Simulation summary

orthorhombic VRh3 (Pmmn) | r²SCAN | small-sphere absorption in water over the 400–700 nm range 5.7 μm²/μm³ | small-sphere absorption in water over the 700–1350 nm range 2.1 μm²/μm³
Ba2Zn3Sb2O2 (I4/mmm) | r²SCAN | small-sphere absorption in water over the 400–700 nm range 3.9 μm²/μm³ | small-sphere absorption in water over the 700–1350 nm range 0.76 μm²/μm³
trigonal AgSb4Te7 (P-3m1) | r2SCAN+rVV10 | small-sphere absorption in water over the 400–700 nm range 7.3 μm²/μm³ | small-sphere absorption in water over the 700–1350 nm range 1.9 μm²/μm³
tetragonal Sc5FeCu4 (P4/mmm) | r²SCAN | small-sphere absorption in water over the 400–700 nm range 25 μm²/μm³ | small-sphere absorption in water over the 700–1350 nm range 8.8 μm²/μm³
orthorhombic TiMo (Pmmn) | r²SCAN | small-sphere absorption in water over the 400–700 nm range 11 μm²/μm³ | small-sphere absorption in water over the 700–1350 nm range 3.7 μm²/μm³
tetragonal MgZr2Al2 (P4/mbm) | r²SCAN | small-sphere absorption in water over the 400–700 nm range 20 μm²/μm³ | small-sphere absorption in water over the 700–1350 nm range 4.5 μm²/μm³
hexagonal ordered Ba0.5Sr0.5Pt4B (P6/mmm) | r²SCAN | small-sphere absorption in water over the 400–700 nm range 17 μm²/μm³ | small-sphere absorption in water over the 700–1350 nm range 5.0 μm²/μm³
cubic MnInCr4S8 (F-43m) | r²SCAN | small-sphere absorption in water over the 400–700 nm range 6.6 μm²/μm³ | small-sphere absorption in water over the 700–1350 nm range 3.1 μm²/μm³
tetragonal YSc4 (I4/mmm) | r²SCAN | small-sphere absorption in water over the 400–700 nm range 23 μm²/μm³ | small-sphere absorption in water over the 700–1350 nm range 6.8 μm²/μm³
rhombohedral CaScBi2 (R-3m) | r2SCAN+rVV10 | small-sphere absorption in water over the 400–700 nm range 17 μm²/μm³ | small-sphere absorption in water over the 700–1350 nm range 9.0 μm²/μm³
hexagonal BaCuAs (P6_3/mmc) | r2SCAN+rVV10 | small-sphere absorption in water over the 400–700 nm range 13 μm²/μm³ | small-sphere absorption in water over the 700–1350 nm range 1.2 μm²/μm³
Y5AgZn2 (I4/mcm) | r²SCAN | small-sphere absorption in water over the 400–700 nm range 32 μm²/μm³ | small-sphere absorption in water over the 700–1350 nm range 4.4 μm²/μm³
rhombohedral Mg2Pd3Si (R-3m) | r²SCAN | small-sphere absorption in water over the 400–700 nm range 21 μm²/μm³ | small-sphere absorption in water over the 700–1350 nm range 3.9 μm²/μm³
tetragonal La2AgAu3Sn4 (P-4m2) | r²SCAN | small-sphere absorption in water over the 400–700 nm range 15 μm²/μm³ | small-sphere absorption in water over the 700–1350 nm range 5.4 μm²/μm³
orthorhombic ZrTa5 (Cmmm) | r²SCAN | small-sphere absorption in water over the 400–700 nm range 20 μm²/μm³ | small-sphere absorption in water over the 700–1350 nm range 3.2 μm²/μm³
orthorhombic La4Mg5Ge6 (Cmc2_1) | r²SCAN | small-sphere absorption in water over the 400–700 nm range 11 μm²/μm³ | small-sphere absorption in water over the 700–1350 nm range 2.6 μm²/μm³
BaRuGa3 (Pm-3m) | r²SCAN | small-sphere absorption in water over the 400–700 nm range 9.6 μm²/μm³ | small-sphere absorption in water over the 700–1350 nm range 3.9 μm²/μm³
YPdAl2 (Cmcm) | r²SCAN | small-sphere absorption in water over the 400–700 nm range 19 μm²/μm³ | small-sphere absorption in water over the 700–1350 nm range 5.2 μm²/μm³
monoclinic Mg3Au2Ga4 (C2/m) | r²SCAN | small-sphere absorption in water over the 400–700 nm range 11 μm²/μm³ | small-sphere absorption in water over the 700–1350 nm range 3.7 μm²/μm³
tetragonal Pt2Ag2B (P4/mbm) | r²SCAN | small-sphere absorption in water over the 400–700 nm range 11 μm²/μm³ | small-sphere absorption in water over the 700–1350 nm range 7.2 μm²/μm³
orthorhombic LaCu2In5 (Immm) | r²SCAN | small-sphere absorption in water over the 400–700 nm range 11 μm²/μm³ | small-sphere absorption in water over the 700–1350 nm range 3.3 μm²/μm³
La2Ni4Sn3Sb (P-4m2) | r²SCAN | small-sphere absorption in water over the 400–700 nm range 18 μm²/μm³ | small-sphere absorption in water over the 700–1350 nm range 8.1 μm²/μm³
ZnSc3N2 (P63/mmc) | r²SCAN | small-sphere absorption in water over the 400–700 nm range 26 μm²/μm³ | small-sphere absorption in water over the 700–1350 nm range 8.7 μm²/μm³
tetragonal SrAu4Al4 (I4/m) | r²SCAN | small-sphere absorption in water over the 400–700 nm range 12 μm²/μm³ | small-sphere absorption in water over the 700–1350 nm range 4.2 μm²/μm³